First-principles data

GGA-PBEsol predicts that ordered Mg0.25Hg0.25Zn0.5Te (Amm2, no. 38) has an electron effective mass m* of 0.05 m_e.
r²SCAN gives ordered Ga0.8Al0.2As0.2P0.8 (Imm2, no. 44) (+4.5% shear strain between [100] and [010]) an electron effective mass m* of 0.34 m_e.